Relaxed structures from a DFT study of interstitial N near the interface of amorphous HfO2 on amorphous InGaZn4O7

They can include metastable forms and reference structures, such as a clean host or a free molecule. Learned potentials proposed many of the starting structures, and made any amorphous part.

A periodic cell (Ga11Hf40In11NO157Zn44, charge +1), relaxed in r2SCAN:
264
Lattice="11 0 0 0 11 0 0 0 26.5684" pbc="T T T"
O 4.492 8.516 0.054
O 2.928 6.474 0.583
O 10.957 7.114 0.625
In 1.533 2.587 0.818
O 6.803 8.948 0.951
O 9.759 9.503 0.996
Zn 0.142 10.863 1.079
Zn 7.366 7.108 1.202
O 1.905 10 1.247
O 6.173 5.564 1.265
O 1.301 4.525 1.437
Zn 2.877 8.37 1.351
Zn 5.923 1.707 1.53
O 5.176 10.913 1.535
In 8.006 10.481 1.662
Zn 4.393 6.032 1.892
O 10.873 1.624 2.025
Zn 3.318 0.055 2.121
Zn 10.187 7.92 2.272
O 7.805 1.422 2.365
O 2.649 1.87 2.445
O 5.383 3.282 2.486
Zn 5.544 9.121 2.541
O 8.883 4.131 2.691
Zn 6.913 4.396 2.712
Ga 9.304 2.372 2.798
O 8.433 7.253 2.831
O 4.2 7.812 2.814
Zn 1.471 5.19 3.197
O 3.464 5.43 3.568
O 7.04 9.935 3.618
Zn 1.001 1.861 3.704
In 3.752 3.237 3.717
O 0.12 6.509 3.678
O 10.277 9.176 3.966
O 3.971 10.596 3.985
In 9.038 5.71 4.157
Zn 5.774 0.23 4.389
O 1.731 3.544 4.416
O 9.972 1.884 4.529
O 7.068 4.895 4.622
Ga 3.622 7.053 4.571
O 2.197 8.366 4.556
Zn 8.227 8.744 4.574
Ga 0.424 7.946 4.806
Zn 10.168 10.953 4.756
O 5.045 2.083 4.999
O 1.281 0.314 5.08
Ga 2.744 10.039 5.169
Zn 6.388 3.369 5.502
O 8.272 7.194 5.707
O 5.063 7.41 5.657
Zn 1.055 4.699 5.907
O 10.051 4.961 5.877
Zn 9.576 3.067 6.126
Zn 6.514 6.157 6.108
O 8.883 10.369 6.104
O 2.392 6.102 6.243
O 6.001 10.858 6.377
Ga 1.192 1.363 6.638
O 0.102 7.928 6.604
O 7.777 2.418 6.73
Zn 5.358 8.987 6.744
Zn 4.679 1.331 6.751
Ga 7.686 0.501 6.938
O 0.483 3.013 6.92
O 5.353 4.515 6.879
O 3.302 9.495 6.878
O 2.862 1.133 7.384
In 9.467 6.573 7.354
Zn 10.214 9.568 7.389
Zn 3.702 5.298 7.473
Zn 1.996 7.665 7.562
O 0.077 0.329 7.688
O 7.629 5.522 7.983
O 6.346 8.343 8.337
In 6.58 3.662 8.432
O 5.235 2.025 8.493
Ga 2.676 10.47 8.461
O 7.701 0.272 8.749
Zn 0.655 3.891 8.722
O 10.697 5.571 8.739
O 3.492 6.907 8.837
O 9.402 8.396 8.76
O 1.448 9.117 8.821
O 2.618 4.155 8.876
Zn 3.323 2.365 9.206
Ga 0.238 0.935 9.435
Zn 4.639 8.364 9.448
Zn 5.751 0.555 9.625
In 6.741 6.466 9.612
O 4.203 10.258 9.589
O 2.046 0.789 9.816
O 10.682 2.608 9.812
In 7.709 9.351 9.804
O 5.353 4.897 10.033
In 10.955 8.957 10.321
Zn 8.278 1.351 10.437
O 7.371 3.115 10.411
In 3.297 5.516 10.444
O 10.106 10.896 10.391
Ga 10.291 5.92 10.473
O 8.438 6.125 10.879
O 6.058 8.009 10.853
O 4.08 2.097 11.035
O 0.553 7.117 11.06
O 6.906 10.992 11.1
Zn 5.578 3.353 11.368
O 8.948 8.879 11.505
In 3.332 10.989 11.523
Zn 8.421 4.267 11.631
O 10.42 4.551 11.724
Zn 10.766 2.624 11.773
O 1.587 9.795 11.91
O 2.291 4.592 12.066
O 3.718 6.896 12.086
Zn 2.069 7.954 12.163
O 9.083 1.598 12.31
Zn 9.419 10.63 12.267
Zn 2.74 2.665 12.39
Zn 8.307 7.394 12.539
Ga 5.169 7.957 12.574
O 4.718 9.749 12.583
O 1.016 1.807 12.966
Zn 6.391 10.782 12.954
Zn 0.573 5.437 13.066
O 5.137 4.01 13.168
O 6.557 7.041 13.41
O 3.707 0.944 13.457
O 8.171 4.1 13.554
Zn 3.474 5.113 13.611
Zn 1.046 10.857 13.684
O 6.536 1.616 13.796
O 1.392 7.107 13.761
Ga 8.268 2.268 13.882
Zn 6.474 5.102 13.95
O 9.547 6.659 13.865
O 10.213 9.966 13.901
Zn 10.743 8.107 14.332
O 7.177 9.601 14.307
O 2.938 3.207 14.388
O 10.927 4.254 14.621
Zn 4.074 10.263 14.589
Hf 4.795 2.242 14.675
O 4.527 8.21 14.711
O 2.18 9.719 14.864
Hf 1.123 2.673 14.976
O 9.318 1.524 15.203
Hf 9.26 5.237 15.3
O 3.105 5.748 15.437
Hf 2.585 7.705 15.392
Hf 8.765 10.309 15.412
Hf 6.522 7.854 15.528
O 0.975 0.846 15.626
O 7.245 5.891 15.593
O 4.755 0.69 16.018
O 5.082 3.762 16.053
O 0.648 7.918 16.144
O 8.474 8.335 16.133
O 8.168 3.745 16.215
O 7.545 0.449 16.582
O 10.263 9.972 16.685
O 1.825 3.285 16.803
Hf 1.321 10.239 16.86
O 5.383 6.583 17.015
O 5.881 9.107 17.031
Hf 3.364 4.623 17.119
O 9.769 5.991 17.082
O 2.921 8.762 17.148
Hf 8.727 2.076 17.237
Hf 6.587 4.73 17.354
Hf 10.13 7.976 17.494
Hf 5.827 0.071 17.656
O 1.936 0.644 18.119
O 10.24 3.482 18.064
Hf 4.46 7.932 18.177
O 10.118 0.999 18.342
O 2.954 6.226 18.325
O 7.258 2.901 18.354
Hf 0.905 2.266 18.499
O 4.88 4.305 18.498
O 0.469 9.25 18.639
O 7.667 5.845 18.743
O 8.78 8.654 18.954
O 4.676 9.909 18.967
O 7.434 0.315 19.055
Hf 9.564 5.109 19.146
O 5.09 1.535 19.219
O 2.303 3.787 19.191
O 0.177 6.664 19.204
Hf 9.258 10.616 19.609
O 5.558 7.412 19.859
Hf 4.197 3.28 20.089
Hf 1.804 5.649 20.052
Hf 7.184 2.054 20.339
Hf 7.61 7.629 20.263
O 8.648 3.638 20.433
Hf 1.083 8.855 20.436
O 0.619 1.982 20.509
Hf 4.37 0.041 20.551
O 2.711 7.566 20.62
O 2.414 10.335 20.734
O 10.928 4.634 20.751
O 8.928 1.141 20.909
O 8.979 6.393 20.895
O 10.811 10.352 21.045
O 5.92 3.56 21.112
O 3.336 1.719 21.185
O 3.477 4.917 21.215
O 8.189 9.479 21.296
O 6.131 0.594 21.477
Hf 10.037 2.736 21.565
Hf 4.572 7.482 21.683
O 4.801 9.466 21.827
Hf 1.602 0.815 21.903
O 10.951 7.932 22.03
O 6.638 7.7 22.197
O 1.396 5.891 22.303
Hf 10.201 5.852 22.397
Hf 6.656 10.049 22.664
O 7.729 2.531 22.765
O 1.627 3.094 22.86
Hf 10.028 9.951 22.948
O 10.813 1.131 22.98
O 4.99 5.707 22.985
Hf 6.546 4.067 23.06
O 1.342 9.731 23.12
O 10.219 3.943 23.229
Hf 2.91 4.505 23.16
O 8.158 5.523 23.289
O 3.498 7.746 23.38
O 4.616 3.261 23.55
Hf 1.464 7.634 23.479
O 8.33 10.911 23.548
O 2.389 0.905 23.838
O 8.983 8.337 23.798
Hf 7.388 7.24 24.142
O 5.775 0.55 24.258
N 5.549 6.025 24.306
Hf 0.513 2.448 24.524
O 10.889 6.724 24.541
O 6.246 8.948 24.491
Hf 7.744 1.468 24.699
O 2.328 5.801 24.663
Hf 4.086 1.78 24.841
Zn 9.146 4.084 24.971
O 10.704 9.818 24.958
O 9.545 2.066 25.147
O 7.211 3.606 25.076
Hf 1.822 10.389 25.13
O 4.838 5.367 25.318
Hf 3.851 7.202 25.354
O 2.014 8.341 25.38
O 2.439 3 25.475
O 0.002 4.105 25.738
Hf 9.921 8.159 25.773
O 3.707 10.912 25.753
O 8.22 7.045 25.977
O 0.875 0.967 26.092
Hf 5.625 10.159 26.073
O 7.352 0.335 26.358
O 5.138 2.377 26.41
Hf 1.092 5.702 26.354
Zn 5.921 4.137 26.498

A periodic cell (Ga11Hf40In11NO157Zn44, charge +1), relaxed in r2SCAN:
264
Lattice="11 0 0 0 11 0 0 0 26.5684" pbc="T T T"
O 4.388 8.629 0.209
O 10.991 7.198 0.613
O 2.955 6.507 0.658
In 1.444 2.586 0.819
O 6.829 8.955 0.873
O 9.738 9.561 0.894
Zn 0.205 10.832 1.095
O 6.213 5.569 1.299
Zn 7.318 7.162 1.293
Zn 5.909 1.801 1.441
O 1.3 4.533 1.5
Zn 2.861 8.369 1.512
O 1.878 9.977 1.532
O 5.196 10.974 1.51
In 7.989 10.541 1.597
O 10.865 1.616 2.013
Zn 4.434 6.02 1.957
Zn 3.34 0.1 2.143
Zn 10.213 7.963 2.239
O 7.802 1.476 2.312
O 2.632 1.897 2.441
O 5.388 3.296 2.524
Zn 5.524 9.18 2.515
O 8.911 4.149 2.704
Zn 6.941 4.37 2.707
Ga 9.309 2.385 2.79
O 8.461 7.301 2.837
O 4.282 7.793 2.891
Zn 1.489 5.2 3.25
O 3.476 5.429 3.61
O 7.067 9.967 3.562
Zn 1.009 1.868 3.7
In 3.749 3.233 3.726
O 0.129 6.523 3.683
O 10.303 9.196 3.928
O 4.026 10.593 3.985
In 9.06 5.732 4.157
Zn 5.82 0.262 4.375
O 9.983 1.892 4.516
O 1.742 3.538 4.452
Zn 8.244 8.762 4.535
O 7.093 4.915 4.622
Ga 3.65 7.045 4.621
O 2.226 8.366 4.56
Zn 10.194 10.963 4.735
Ga 0.443 7.97 4.79
O 5.062 2.085 5.004
O 1.308 0.324 5.075
Ga 2.772 10.048 5.149
Zn 6.393 3.389 5.485
O 8.297 7.223 5.694
O 5.074 7.397 5.729
Zn 1.069 4.708 5.928
O 10.067 4.976 5.883
Zn 9.59 3.081 6.117
Zn 6.549 6.166 6.119
O 8.905 10.386 6.082
O 2.409 6.114 6.254
O 6.034 10.866 6.366
Ga 1.214 1.377 6.628
O 0.122 7.952 6.589
Zn 4.702 1.332 6.749
O 7.793 2.434 6.721
Zn 5.383 9.008 6.749
Ga 7.714 0.518 6.926
O 0.486 3.016 6.928
O 5.366 4.512 6.877
O 3.324 9.521 6.869
In 9.486 6.594 7.345
O 2.881 1.157 7.386
Zn 10.229 9.583 7.371
Zn 3.73 5.316 7.478
Zn 2.015 7.68 7.555
O 0.107 0.331 7.678
O 7.639 5.546 7.971
O 6.37 8.366 8.348
In 6.599 3.671 8.42
O 5.256 2.031 8.49
Ga 2.691 10.484 8.451
O 7.731 0.288 8.737
Zn 0.662 3.901 8.723
O 10.707 5.585 8.738
O 9.427 8.409 8.748
O 3.51 6.919 8.839
O 1.478 9.121 8.821
O 2.625 4.167 8.875
Zn 3.338 2.377 9.195
Ga 0.251 0.944 9.423
Zn 4.653 8.378 9.447
Zn 5.767 0.561 9.614
In 6.748 6.477 9.61
O 4.216 10.272 9.582
O 2.055 0.797 9.812
O 10.684 2.614 9.806
In 7.733 9.362 9.792
O 5.359 4.909 10.023
In 10.977 8.961 10.309
Zn 8.29 1.372 10.412
O 7.384 3.136 10.402
In 3.302 5.526 10.441
O 10.124 10.893 10.373
Ga 10.299 5.933 10.472
O 8.446 6.138 10.876
O 6.061 8.012 10.857
O 4.088 2.11 11.027
O 0.565 7.125 11.063
O 6.923 10.998 11.082
Zn 5.586 3.366 11.353
O 8.956 8.88 11.496
In 3.337 10.999 11.511
Zn 8.427 4.286 11.632
O 10.428 4.565 11.725
Zn 10.78 2.64 11.763
O 1.596 9.806 11.913
O 2.294 4.6 12.065
O 3.719 6.895 12.093
Zn 2.078 7.966 12.169
Zn 9.431 10.642 12.235
O 9.094 1.611 12.279
Zn 2.751 2.676 12.386
Zn 8.304 7.403 12.541
Ga 5.172 7.957 12.568
O 4.714 9.749 12.578
Zn 6.389 10.78 12.927
O 1.022 1.834 12.968
Zn 0.583 5.448 13.066
O 5.148 4.014 13.156
O 3.704 0.952 13.443
O 6.551 7.029 13.41
O 8.186 4.114 13.558
Zn 3.496 5.133 13.594
Zn 1.055 10.877 13.679
O 6.543 1.615 13.767
Ga 8.271 2.279 13.841
O 1.387 7.127 13.768
O 9.544 6.675 13.879
O 10.216 9.984 13.873
Zn 6.485 5.09 13.967
Zn 10.746 8.132 14.309
O 7.16 9.586 14.276
O 2.955 3.219 14.393
O 10.939 4.279 14.637
Zn 4.08 10.268 14.583
Hf 4.807 2.236 14.659
O 4.516 8.209 14.711
O 2.185 9.736 14.876
Hf 1.141 2.699 14.978
O 9.306 1.527 15.164
Hf 9.283 5.268 15.333
O 3.109 5.764 15.416
Hf 2.577 7.721 15.405
Hf 8.74 10.331 15.356
Hf 6.503 7.841 15.514
O 0.973 0.865 15.605
O 7.26 5.895 15.607
O 4.766 0.683 16
O 5.11 3.765 16.02
O 0.635 7.957 16.146
O 8.464 8.348 16.106
O 8.2 3.768 16.225
O 7.538 0.456 16.545
O 10.231 10.013 16.633
O 1.84 3.309 16.814
Hf 1.302 10.271 16.854
O 5.361 6.544 17.009
O 5.867 9.085 17.003
Hf 3.391 4.63 17.085
O 9.816 6.025 17.13
Hf 8.737 2.071 17.192
O 2.892 8.755 17.183
Hf 6.59 4.698 17.358
Hf 10.077 8.035 17.442
Hf 5.838 0.051 17.645
O 10.252 3.507 18.049
O 1.931 0.681 18.09
Hf 4.457 7.904 18.181
O 10.136 1.03 18.298
O 7.232 2.816 18.305
O 2.954 6.195 18.311
Hf 0.903 2.294 18.513
O 4.871 4.239 18.486
O 0.321 9.37 18.642
O 7.669 5.779 18.739
O 8.741 8.636 18.927
O 7.471 0.218 19.016
O 4.712 9.859 18.95
O 5.089 1.464 19.206
O 2.291 3.765 19.247
Hf 9.544 5.081 19.175
O 0.284 6.838 19.375
Hf 9.354 10.585 19.527
O 5.626 7.404 19.831
Hf 4.172 3.206 20.074
Hf 1.84 5.643 20.076
Hf 7.19 1.934 20.285
Hf 7.649 7.665 20.301
O 8.634 3.582 20.353
Hf 1.033 8.721 20.369
O 0.599 1.975 20.524
Hf 4.339 10.937 20.539
O 2.744 7.552 20.587
O 2.381 10.265 20.553
O 8.966 1.06 20.85
O 10.91 4.64 20.754
O 8.965 6.366 20.922
O 10.878 10.333 21.017
O 5.892 3.369 21.083
O 3.313 1.636 21.159
O 3.56 5 21.187
O 8.387 9.448 21.348
O 6.153 0.465 21.43
Hf 9.968 2.702 21.573
Hf 4.633 7.354 21.643
Hf 1.576 0.681 21.801
O 4.682 9.411 21.881
O 10.845 7.995 22.138
O 6.686 7.952 22.173
O 1.365 5.957 22.313
Hf 10.205 5.846 22.441
O 7.873 2.487 22.646
O 5.665 5.836 22.649
Hf 6.538 10.015 22.747
Hf 9.905 9.947 22.792
O 10.819 1.075 22.947
Hf 6.546 4.013 22.931
O 1.732 3.29 22.972
O 1.588 9.711 22.995
O 10.272 3.914 23.222
Hf 2.974 4.706 23.157
O 3.516 7.271 23.342
O 8.208 5.481 23.374
Hf 1.483 7.701 23.487
O 4.608 3.448 23.588
O 8.268 10.826 23.577
O 2.37 0.99 23.745
Hf 6.938 6.971 24.039
O 5.743 0.51 24.216
O 8.615 8.204 24.223
Hf 0.584 2.456 24.477
O 5.857 8.776 24.519
O 10.938 6.747 24.555
Hf 7.759 1.478 24.654
O 10.781 9.679 24.727
Hf 4.079 1.875 24.833
O 7.104 3.503 24.903
Zn 9.138 4.064 24.897
O 2.457 5.7 24.878
Hf 1.867 10.454 24.988
O 9.544 2.093 25.109
O 5.524 6.057 25.274
O 2.139 8.436 25.289
Hf 3.9 7.232 25.472
O 2.463 2.856 25.579
O 3.675 0.008 25.746
Hf 9.932 8.243 25.726
O 0.147 4.025 25.764
O 0.831 0.871 26.037
N 8.14 6.547 26.001
Hf 5.559 10.159 26.063
O 8.86 5.556 26.233
O 7.291 0.368 26.312
Zn 5.877 4.354 26.26
O 5.13 2.555 26.37
Hf 1.093 5.686 26.424

A periodic cell (Ga11Hf40In11NO157Zn44, charge +1), relaxed in r2SCAN:
264
Lattice="11 0 0 0 11 0 0 0 26.5684" pbc="T T T"
O 4.435 8.636 0.091
O 7.069 8.693 0.391
O 3.041 6.49 0.601
O 0.071 7.137 0.598
In 1.556 2.537 0.795
O 9.767 9.481 0.963
Zn 0.184 10.803 1.06
Zn 6.093 1.652 1.239
Zn 7.906 6.006 1.167
O 1.409 4.496 1.417
Zn 2.885 8.38 1.366
O 6.157 5.14 1.454
O 1.905 9.991 1.48
O 5.365 10.755 1.471
In 7.982 10.412 1.586
Zn 3.444 0.095 1.937
Zn 4.538 6.107 1.917
O 10.969 1.611 2.004
O 7.962 1.398 2.165
Zn 10.236 7.929 2.237
O 2.734 1.868 2.404
O 8.854 4.116 2.622
O 8.531 7.053 2.606
Ga 9.39 2.365 2.706
Zn 6.859 3.978 2.889
O 4.21 7.808 2.864
O 5.622 2.485 2.983
Zn 5.393 9.274 2.972
Zn 1.523 5.225 3.145
O 7.15 9.865 3.478
O 3.568 5.391 3.563
Zn 1.064 1.856 3.668
In 3.742 3.24 3.717
O 0.199 6.548 3.664
O 4.116 10.648 3.905
O 10.293 9.189 3.96
In 9.013 5.72 4.131
Zn 5.687 0.825 4.228
O 1.692 3.582 4.34
O 9.978 1.902 4.48
Ga 3.622 7.028 4.626
O 2.265 8.433 4.65
O 7.066 4.839 4.652
Zn 8.268 8.904 4.707
Zn 10.216 10.988 4.707
Ga 0.481 7.989 4.784
O 1.371 0.384 5.073
Ga 2.849 10.133 5.11
O 4.701 2.339 5.353
O 8.266 7.229 5.648
O 5.1 7.499 5.619
Zn 6.248 3.437 5.66
Zn 1.05 4.722 5.833
O 10.045 5.004 5.83
O 6.101 0.004 6.126
Zn 9.569 3.106 6.072
Zn 6.52 6.223 6.077
O 8.929 10.399 6.081
O 2.422 6.109 6.201
Ga 1.207 1.429 6.633
O 0.106 7.926 6.578
O 7.79 2.483 6.722
Zn 5.448 9.115 6.651
O 3.529 9.84 6.823
Ga 7.721 0.571 6.889
Zn 4.644 1.16 6.864
O 0.477 3.076 6.881
O 5.423 4.71 6.993
In 9.475 6.605 7.324
Zn 10.286 9.607 7.39
O 2.806 1.264 7.515
Zn 3.695 5.322 7.503
O 0.057 0.406 7.658
Zn 1.853 7.538 7.657
O 7.732 5.539 8.032
O 6.361 8.415 8.267
O 5.271 2.053 8.506
In 6.621 3.695 8.474
Ga 2.688 10.525 8.464
O 7.686 0.301 8.697
Zn 0.671 3.931 8.691
O 10.808 5.671 8.693
O 9.43 8.434 8.729
O 1.433 9.172 8.711
O 3.445 6.95 8.829
O 2.632 4.205 8.889
Zn 3.332 2.407 9.215
Ga 0.244 0.978 9.418
Zn 4.658 8.395 9.364
In 6.783 6.499 9.602
O 4.205 10.285 9.594
Zn 5.749 0.604 9.672
O 10.703 2.657 9.791
In 7.735 9.393 9.759
O 2.022 0.775 9.878
O 5.384 4.942 10.055
In 10.982 9.011 10.318
O 10.085 10.935 10.347
Zn 8.304 1.372 10.413
O 7.398 3.139 10.426
Ga 10.339 5.961 10.437
In 3.322 5.549 10.462
O 6.074 8.05 10.791
O 8.489 6.161 10.86
O 4.097 2.121 11.025
O 0.602 7.163 11.006
O 6.942 0.013 11.086
Zn 5.594 3.378 11.379
O 8.97 8.908 11.473
In 3.323 10.997 11.531
Zn 8.464 4.309 11.622
O 10.463 4.59 11.691
Zn 10.794 2.656 11.761
O 1.569 9.8 11.895
O 2.321 4.612 12.081
O 3.738 6.942 12.055
Zn 2.082 7.97 12.162
O 9.11 1.624 12.289
Zn 9.426 10.656 12.252
Zn 2.757 2.674 12.395
Zn 8.343 7.426 12.525
Ga 5.2 7.982 12.529
O 4.739 9.768 12.565
Zn 6.405 10.804 12.944
O 1.027 1.832 12.964
Zn 0.587 5.446 13.074
O 5.149 4.027 13.172
O 3.722 0.956 13.444
O 6.58 7.061 13.367
O 8.19 4.12 13.534
Zn 3.486 5.104 13.64
O 1.403 7.118 13.75
Zn 1.042 10.883 13.693
O 6.551 1.636 13.778
O 9.569 6.673 13.849
Ga 8.285 2.287 13.858
Zn 6.493 5.125 13.926
O 10.216 9.98 13.883
Zn 10.759 8.126 14.329
O 7.185 9.612 14.289
O 2.952 3.206 14.397
O 10.933 4.264 14.613
Zn 4.09 10.273 14.587
Hf 4.813 2.248 14.681
O 4.542 8.221 14.7
O 2.191 9.732 14.848
Hf 1.136 2.691 14.993
O 9.327 1.536 15.18
Hf 9.268 5.258 15.294
O 3.104 5.761 15.443
Hf 2.6 7.724 15.383
Hf 8.771 10.315 15.403
Hf 6.526 7.865 15.513
O 0.988 0.853 15.611
O 7.248 5.904 15.573
O 4.774 0.686 16.005
O 5.089 3.769 16.046
O 0.663 7.926 16.135
O 8.487 8.339 16.109
O 8.176 3.763 16.2
O 7.559 0.454 16.573
O 10.275 9.976 16.667
O 1.831 3.306 16.817
Hf 1.33 10.253 16.864
O 5.378 6.568 17.002
O 5.896 9.098 17.024
Hf 3.369 4.648 17.134
O 9.782 5.999 17.072
O 2.927 8.768 17.143
Hf 8.74 2.087 17.206
Hf 6.589 4.724 17.344
Hf 10.143 7.976 17.482
Hf 5.84 0.064 17.664
O 1.928 0.67 18.11
O 10.241 3.495 18.057
Hf 4.472 7.924 18.175
O 10.127 1.01 18.311
O 7.244 2.855 18.317
O 2.964 6.239 18.347
Hf 0.892 2.282 18.526
O 4.883 4.286 18.494
O 0.45 9.274 18.647
O 7.678 5.831 18.73
O 8.789 8.644 18.927
O 7.439 0.243 19.048
O 4.675 9.896 18.954
O 5.091 1.501 19.212
O 2.288 3.803 19.223
Hf 9.567 5.102 19.167
O 0.18 6.671 19.207
Hf 9.31 10.603 19.579
O 5.592 7.378 19.827
Hf 4.174 3.245 20.075
Hf 1.782 5.665 20.083
Hf 7.64 7.622 20.239
Hf 7.178 1.984 20.301
O 8.615 3.625 20.394
Hf 1.089 8.853 20.444
O 0.569 1.993 20.524
Hf 4.346 10.99 20.56
O 2.669 7.54 20.683
O 2.383 10.357 20.684
O 10.894 4.645 20.784
O 8.941 1.119 20.858
O 8.959 6.374 20.922
O 5.886 3.428 21.108
O 10.809 10.345 21.06
O 3.314 1.711 21.157
O 3.526 4.958 21.231
O 8.308 9.472 21.3
O 6.136 0.525 21.464
Hf 9.959 2.748 21.59
Hf 4.671 7.309 21.682
O 4.763 9.387 21.78
Hf 1.561 0.815 21.9
O 10.936 7.918 22.04
O 6.724 7.849 22.146
O 1.37 5.861 22.341
Hf 10.155 5.886 22.482
Hf 6.63 9.934 22.596
O 7.837 2.494 22.697
O 5.597 5.857 22.809
O 1.614 3.053 22.892
Hf 9.929 9.805 22.894
O 10.794 1.11 23.038
Hf 6.505 4.051 22.972
O 1.375 9.71 23.035
Hf 2.831 4.522 23.124
O 10.223 3.941 23.271
O 8.162 5.437 23.353
O 3.555 7.468 23.358
Hf 1.531 7.655 23.452
O 4.556 3.442 23.623
O 8.261 10.79 23.587
O 2.561 0.816 23.735
O 8.885 8.111 23.806
Hf 7.108 7.044 24.144
O 5.657 0.664 24.298
O 5.921 8.903 24.372
Hf 0.359 2.527 24.546
O 0.01 6.684 24.507
Hf 7.743 1.478 24.589
O 2.517 5.694 24.781
Hf 4.021 1.881 24.852
O 10.705 9.664 24.867
O 7.059 3.51 24.96
Zn 9.026 4.319 25.043
Hf 1.779 10.42 24.999
O 9.434 2.17 25.225
O 2.127 8.426 25.287
O 5.66 6.14 25.423
Hf 3.966 7.199 25.403
O 2.32 2.964 25.452
Hf 9.896 8.05 25.73
O 10.956 4.154 25.797
O 3.587 0.079 25.91
O 8.521 6.225 25.923
Hf 5.46 10.233 25.928
O 0.794 0.917 26.025
N 7.731 8.191 26.023
Zn 5.794 4.321 26.231
O 7.239 0.311 26.308
Hf 1.158 5.67 26.353
O 4.955 2.575 26.525
